CaCu (Cmcm, No. 63) | PBEsol | softest optical mode frequency at q = 0 (negative if unstable): 121.7 cm^-1
LaLuInF₇ (Amm2, No. 38) | SevenNet-0 (machine-learned potential) | softest optical mode frequency at q = 0 (negative if unstable): -52.75 cm^-1
B2 TiRu (Pm-3m), -1.5% uniaxial strain along [111] | LDA | softest optical mode frequency at q = 0 (negative if unstable): 232.5 cm^-1
Ge₂MgSe₂Te (Immm, No. 71) | r2SCAN | softest optical mode frequency at q = 0 (negative if unstable): -116.7 cm^-1
Ag₃TaSSe₃ (R3m, No. 160), -2.25% biaxial strain parallel to (0001) | PBEsol | softest optical mode frequency at q = 0 (negative if unstable): 39.81 cm^-1 | mean electronic dielectric constant ε∞: 5.736 | orientationally averaged refractive index in the long-wavelength limit: 2.395 | birefringence n∥ − n⊥ relative to the optic axis: 0.074
CaAl2S4 (R-3m), +4.5% shear strain between [1-100] and [0001] | vdW-DF3-opt2 | softest optical mode frequency at q = 0 (negative if unstable): 52.14 cm^-1
Al₂LaZn₃ (P6/mmm, No. 191) | PET-OMat-S (machine-learned potential) | softest optical mode frequency at q = 0 (negative if unstable): 63.08 cm^-1
AgBC4P2N2 (Cmm2) | r2SCAN | softest optical mode frequency at q = 0 (negative if unstable): -33.22 cm^-1 | mean electronic dielectric constant ε∞: 3.015 | orientationally averaged refractive index in the long-wavelength limit: 1.736
wurtzite CdTe, uniaxially strained by +0.5% along [0001] | HSE06 | softest optical mode frequency at q = 0 (negative if unstable): 30.68 cm^-1
NbZrMo₄ (F4̄3m, No. 216) | PBEsol | softest optical mode frequency at q = 0 (negative if unstable): 157.3 cm^-1
NaBiHf₂O₆ (R3, No. 146), +3% [112̄0] uniaxial strain, lateral dimensions fixed | r2SCAN | softest optical mode frequency at q = 0 (negative if unstable): 81.54 cm^-1 | mean electronic dielectric constant ε∞: 4.554 | orientationally averaged refractive index in the long-wavelength limit: 2.134
Mg2CdZn2O5 (Imm2) | r2SCAN | softest optical mode frequency at q = 0 (negative if unstable): 63.52 cm^-1 | directionally averaged lattice thermal conductivity κL at 300 K: 18.42 W m-1 K-1 | average lattice thermal conductivity of the isotopically pure crystal at 300 K: 19.63 W m-1 K-1